Calculated properties

The reaction C7H18NO2Si* → C3H8N* + C4H10O2Si* at a full inhibitor layer of (3-aminopropyl)triethoxysilane (bound by APTES → SiC7H18NO2* + C2H5O*; 1.3 per nm²) on bare W(110) (1.48 nm² cell) was studied in r²SCAN+rVV10, where its d_TS(Si–C) of the bond cleaved in the reaction equals 2.34 Å, its lower bound on the imaginary frequency of the transition state equals 294 cm-1 and its ZPE correction to E_a equals -0.07 eV.
Within r²SCAN+rVV10, the reaction C8H20NSi* → CH2* + C7H18NSi* at a full inhibitor layer of butyl(dimethylamino)dimethylsilane (bound by SiMe2(nBu)(NMe2) → SiC8H20N* + ½ H2; 2.0 per nm²) on clean (110) surface of molybdenum (simulation cell cross-section 1.54 nm²) (remark: an unconfirmed saddle) is found to have a d_TS(Si–C) of the bond cleaved in the reaction of 1.99 Å and a lower bound on the imaginary frequency of the transition state of 72 cm-1.